We ran LAK on r2SCAN geometries on an O atom (bonded to 1 In and 2 Ga; 3.08 Å from the defect) at an O vacancy holding one H (charge -1; as H on metal; the missing O was bonded to 3 In; nearest metals In at 1.6 Å, In at 2.1 Å, In at 2.2 Å, Ga at 2.9 Å and Ga at 3.5 Å) in a-InGaZnO₄ (cooling rate 3 K/ps) (remark: such values missed their lab check; a learned potential made the glass; metals trap two of the electrons, and in HSE06 such forms are almost never as stable as charge +1) and found that its ¹⁷O quadrupole coupling constant (C_Q) is 2.09 MHz.